We ran r²SCAN+rVV10 on C14H14I2N2O2Pt (space group P21/c) and found that its nearest-neighbour bond length d(H–C) is 1.08 Å, its nearest-neighbour bond length d(C–O) is 1.22 Å, its nearest-neighbour bond length d(N–C) is 1.34 Å, its nearest-neighbour C–C distance is 1.38 Å, its nearest-neighbour bond length d(N–Pt) is 2.02 Å and its nearest-neighbour bond length d(Pt–I) is 2.62 Å.
When VLaN3 (space group P1) is calculated with r²SCAN, the La 5d orbital occupancy per atom is 1.3, the lanthanum 5d band centre (filled states only, valence band top at zero) is -3.32 eV, the La 4f orbital occupancy per atom is 0.2, the lanthanum 4f band centre (filled states only, valence band top at zero) is -2.24 eV, the V 3d orbital occupancy per atom is 3.2 and the vanadium 3d band centre (filled states only, valence band top at zero) is -3.41 eV.